Calculated properties

* monoclinic HfO2 (P21/c), Al on Hf's site next to Nb on Hf's site, in its lowest form at each charge: HSE06 hybrid DFT (remark: the pair may not be bound; the supercell may bias an open shell's anisotropy; not checked against measurements) change in formation energy per unit tensile biaxial strain in the (001) plane for charge state -2 with the Fermi level at the valence band maximum 87 meV/%, linear coefficient of E_f(ε) for uniaxial stress in the [100] direction, ε > 0 in tension, charge state -2, εF at the VBM -70 meV/%
* low quartz (silica), complex of C on the O site and a K interstitial, in its lowest form at each charge: r2SCAN meta-GGA (remark: the supercell may bias an open shell's anisotropy; not checked against measurements) rate of change of formation energy with (001) in-plane biaxial tensile strain at charge 0 -143 meV/%, dE_f/dε for uniaxial stress ∥ [100] (ε > 0 in tension, q = 0, min. over orientations) -79 meV/%, strain derivative of the defect formation energy for uniaxial stress along [100] (tensile strain positive), charge state 0, maximum over defect orientations -22 meV/%
* magnesium oxide (Fm-3m), vanadium on the Mg site, in its lowest form at each charge: DD-r2SCAN (remark: the supercell may bias an open shell's anisotropy; not checked against measurements) rate of change of formation energy with (001) in-plane biaxial tensile strain at charge 0 -35 meV/%, slope of defect formation energy vs. axial tensile strain, uniaxial stress in the [110] direction, q = 0 -17 meV/%
* hafnon (hafnium silicate), complex of La on the Hf site and N on the O site, in its lowest form at each charge: r2SCAN meta-GGA (remark: the pair may not be bound; the supercell may bias an open shell's anisotropy; not checked against measurements) change in formation energy per unit tensile biaxial strain in the (001) plane for charge state -1 with the Fermi level at the valence band maximum -399 meV/%, dE_f/dε for uniaxial stress ∥ [100] (ε > 0 in tension, q = -1, EF = E_VBM, min. over orientations) -200 meV/%, upper limit over orientations of the formation energy vs. tensile strain slope, uniaxial stress along [100], charge -1, Fermi energy at the valence band edge -178 meV/%
* ordered Hf0.5Zr0.5O2 (Pc), complex of N on the O site and N on the O site, an ordered alloy, in its lowest form at each charge: HSE06 hybrid DFT (remark: the supercell may bias an open shell's anisotropy; not checked against measurements) change in formation energy per unit tensile biaxial strain in the (001) plane for charge state +3 with the Fermi level at the valence band maximum -266 meV/%, linear coefficient of E_f(ε) for uniaxial stress in the [100] direction, ε > 0 in tension, charge state +3, εF at the VBM -145 meV/%
* beta-silicon nitride, complex of C on the N site and Ge on the Si site, in its lowest form at each charge: DD-r2SCAN (remark: the supercell may bias an open shell's anisotropy; not checked against measurements) rate of change of formation energy with (001) in-plane biaxial tensile strain at charge 0 -276 meV/%, dE_f/dε for uniaxial stress ∥ [100] (ε > 0 in tension, q = 0, min. over orientations) -86 meV/%, strain derivative of the defect formation energy for uniaxial stress along [100] (tensile strain positive), charge state 0, maximum over defect orientations -70 meV/%
* theta-alumina (C2/m), complex of Hf on the Al site and the Al vacancy, in its lowest form at each charge: r2SCAN meta-GGA (remark: the spin is unsure; the supercell may bias an open shell's anisotropy; not checked against measurements) rate of change of formation energy with (001) in-plane biaxial tensile strain at charge 0 -155 meV/%, slope of defect formation energy vs. axial tensile strain, uniaxial stress in the [100] direction, q = 0 -197 meV/%
* β-gallium oxide (C2/m), complex of Mg on the Ga site and Zn on the Ga site, in its lowest form at each charge: DD-r2SCAN (remark: the supercell may bias an open shell's anisotropy; not checked against measurements) change in formation energy per unit tensile biaxial strain in the (001) plane for charge state -1 with the Fermi level at the valence band maximum -141 meV/%, linear coefficient of E_f(ε) for uniaxial stress in the [100] direction, ε > 0 in tension, charge state -1, εF at the VBM -48 meV/%
* sinoite (disilicon dinitride oxide), complex of B on the Si site and the O vacancy, in its lowest form at each charge: DD-r2SCAN (remark: the supercell may bias an open shell's anisotropy; not checked against measurements) rate of change of formation energy with (001) in-plane biaxial tensile strain at charge 0 18 meV/%, slope of defect formation energy vs. axial tensile strain, uniaxial stress in the [100] direction, q = 0 -19 meV/%
* cuprite cuprous oxide, complex of Cl on the O site and Cl on the O site, in its lowest form at each charge: HSE06 hybrid DFT (remark: the supercell may bias an open shell's anisotropy; not checked against measurements) minimum dE_f/dε over defect orientations for biaxial tensile strain in the (001) plane, q = -1, EF at the VBM -14 meV/%, (dE_f/dε_∥)_max over orientations, (001) biaxial strain, tension positive, q = -1, EF = E_VBM 35 meV/%, dE_f/dε for uniaxial stress ∥ [110] (ε > 0 in tension, q = -1, EF = E_VBM, min. over orientations) -40 meV/%, upper limit over orientations of the formation energy vs. tensile strain slope, uniaxial stress along [110], charge -1, Fermi energy at the valence band edge 64 meV/%
* ZrSiO4 (I41/amd), P on Si's site next to a vacancy of O, in its lowest form at each charge: r2SCAN meta-GGA (remark: the supercell may bias an open shell's anisotropy; not checked against measurements) rate of change of formation energy with (001) in-plane biaxial tensile strain at charge 0 23 meV/%, dE_f/dε for uniaxial stress ∥ [100] (ε > 0 in tension, q = 0, min. over orientations) 4 meV/%, strain derivative of the defect formation energy for uniaxial stress along [100] (tensile strain positive), charge state 0, maximum over defect orientations 18 meV/%
* α-quartz GeO2 (P3121), Hf on Ge's site next to a vacancy of Ge, in its lowest form at each charge: HSE06 hybrid DFT (remark: the supercell may bias an open shell's anisotropy; depends on the cell's size; not checked against measurements) change in formation energy per unit tensile biaxial strain in the (001) plane for charge state -1 with the Fermi level at the valence band maximum -48 meV/%, dE_f/dε for uniaxial stress ∥ [100] (ε > 0 in tension, q = -1, EF = E_VBM, min. over orientations) -119 meV/%, upper limit over orientations of the formation energy vs. tensile strain slope, uniaxial stress along [100], charge -1, Fermi energy at the valence band edge 88 meV/%
* monoclinic ZrO2 (P21/c), N on O's site next to Y on Zr's site, in its lowest form at each charge: DD-r2SCAN (remark: the supercell may bias an open shell's anisotropy; not checked against measurements) change in formation energy per unit tensile biaxial strain in the (001) plane for charge state +1 with the Fermi level at the valence band maximum -166 meV/%, linear coefficient of E_f(ε) for uniaxial stress in the [100] direction, ε > 0 in tension, charge state +1, εF at the VBM -78 meV/%
* cubic yttrium oxide, complex of N on the O site and N on the O site, in its lowest form at each charge: HSE06 hybrid DFT (remark: the supercell may bias an open shell's anisotropy; not checked against measurements) minimum dE_f/dε over defect orientations for biaxial tensile strain in the (001) plane, q = +3, EF at the VBM -170 meV/%, (dE_f/dε_∥)_max over orientations, (001) biaxial strain, tension positive, q = +3, EF = E_VBM -47 meV/%, dE_f/dε for uniaxial stress ∥ [110] (ε > 0 in tension, q = +3, EF = E_VBM, min. over orientations) -75 meV/%, upper limit over orientations of the formation energy vs. tensile strain slope, uniaxial stress along [110], charge +3, Fermi energy at the valence band edge 15 meV/%